Relaxed structures from a DFT study of C on O's site next to W on Hf's site in HfO2 (P21/c); on the O site with 3 Hf at 2.04 to 2.14 Å

They can include metastable forms, forms that only their symmetry keeps from distorting, and reference structures, such as a clean host or a free molecule. Many lattices were held, and may come from another functional. Learned potentials proposed many of the starting structures, and made any amorphous part.

A supercell with the defect (1 C, 47 Hf, 95 O and 1 W atoms, charge +2), relaxed in r2SCAN:
144
Lattice="-4.2489 10.3633 -5.2169 4.2489 10.3633 5.2169 11.0918 -5.1816 -5.2374" pbc="T T T"
W 7.601 5.317 -8.982
O 6.182 6.432 -7.951
O 6.725 3.918 -7.696
O 6.637 9.023 -7.744
O 8.693 6.361 -7.467
O 8.496 0.911 -7.052
O 3.377 6.077 -7.038
O 8.479 11.246 -7.049
Hf 5.068 10.163 -6.758
Hf 5.051 4.962 -6.718
Hf 7.309 2.385 -6.298
Hf 2.179 7.572 -6.314
Hf 7.265 7.63 -6.305
O 9.049 -1.729 -6.027
O 3.885 3.465 -6.006
O 8.962 3.595 -5.983
O -1.234 8.673 -5.998
O 3.903 8.661 -6.02
O 8.989 8.681 -6.03
O 10.843 1.254 -5.352
O 10.843 6.422 -5.383
O 5.737 6.456 -5.35
O 10.845 11.639 -5.353
O 10.982 -3.983 -5.333
O 5.74 1.256 -5.338
O 0.612 6.456 -5.338
O 0.608 11.644 -5.323
O 5.736 11.611 -5.341
O 6.199 3.922 -5.106
O 1.091 9.115 -5.105
O 6.242 9.087 -5.13
O 8.131 6.762 -4.601
O 8.071 1.705 -4.45
O 2.941 6.886 -4.425
O 2.944 12.078 -4.434
O 8.056 12.059 -4.442
Hf 9.77 7.982 -4.165
Hf 9.772 -2.365 -4.142
Hf 4.64 2.796 -4.126
Hf 9.766 2.821 -4.137
Hf -0.5 7.982 -4.145
Hf 4.642 7.98 -4.133
Hf 9.733 13.146 -4.148
Hf -0.383 13.213 -4.072
Hf 4.66 13.177 -4.136
Hf 6.864 0.219 -3.713
Hf 11.994 0.225 -3.718
Hf 1.755 5.406 -3.712
Hf 6.874 5.386 -3.711
Hf 11.978 5.399 -3.729
Hf 1.78 10.585 -3.719
Hf 6.867 10.574 -3.697
Hf 11.974 10.578 -3.714
Hf 6.879 15.762 -3.708
C -2.302 11.958 -3.648
O 8.583 -0.89 -3.429
O 3.442 4.269 -3.376
O 8.562 4.27 -3.38
O -1.81 9.388 -3.353
O 8.562 9.434 -3.41
O 3.47 9.477 -3.415
O 8.598 14.647 -3.394
O 3.477 14.665 -3.41
O 10.427 6.521 -2.751
O 5.297 1.33 -2.723
O 10.416 1.337 -2.738
O 0.191 6.511 -2.731
O 5.295 6.493 -2.732
O 0.23 11.686 -2.731
O 5.302 11.691 -2.728
O 10.418 11.734 -2.728
O 5.316 16.882 -2.735
O 5.787 -1.322 -2.501
O 0.669 3.846 -2.513
O 5.781 3.849 -2.5
O 10.906 3.858 -2.518
O 0.62 9.029 -2.51
O 5.789 9.022 -2.515
O 10.905 9.042 -2.509
O 0.692 14.215 -2.496
O 5.799 14.211 -2.505
O 7.656 6.118 -1.875
O 7.625 0.893 -1.835
O 2.492 6.026 -1.799
O 12.748 6.067 -1.843
O 2.511 11.229 -1.812
O 7.629 11.25 -1.834
O 2.53 16.444 -1.838
O 2.477 0.894 -1.742
Hf 4.212 -0.199 -1.513
Hf -0.908 4.985 -1.528
Hf 4.211 4.951 -1.517
Hf 9.336 4.972 -1.533
Hf -0.837 10.113 -1.539
Hf 4.223 10.145 -1.525
Hf 9.332 10.142 -1.53
Hf -0.896 15.349 -1.521
Hf 4.236 15.333 -1.533
Hf 1.288 2.445 -1.162
Hf 6.443 2.384 -1.099
Hf 11.539 2.375 -1.11
Hf 1.332 7.54 -1.09
Hf 6.442 7.562 -1.102
Hf 11.556 7.558 -1.107
Hf 1.34 12.731 -1.093
Hf 6.429 12.729 -1.091
Hf 1.34 17.898 -1.11
O 8.147 3.492 -0.794
O 13.278 3.459 -0.82
O 3.04 8.635 -0.82
O 8.144 8.678 -0.785
O 3.035 13.842 -0.809
O 3.006 3.407 -0.717
O 4.873 6.445 -0.127
O 10.005 6.447 -0.125
O 4.861 11.622 -0.114
O 0.267 3.901 0.11
O 5.369 3.946 0.097
O 10.483 3.922 0.1
O 0.248 9.095 0.097
O 5.357 9.112 0.11
O 10.483 9.101 0.102
O 0.226 14.284 0.111
O 5.352 14.296 0.105
O 0.245 19.5 0.12
O 2.07 6.899 0.793
O 7.207 6.889 0.769
O 12.355 6.857 0.766
O 2.061 12.082 0.79
O 7.179 12.061 0.804
O 2.077 17.217 0.761
Hf 3.796 7.979 1.07
Hf 8.905 8.002 1.083
Hf 3.773 13.175 1.063
Hf 6.03 5.414 1.505
Hf 5.999 10.574 1.529
O 2.636 4.343 1.807
O 2.605 9.485 1.788
O 7.705 9.485 1.832
O 2.596 14.669 1.815
O 4.448 6.511 2.487
O 4.423 11.711 2.491
O 4.914 9.025 2.721
Hf 3.336 10.131 3.648
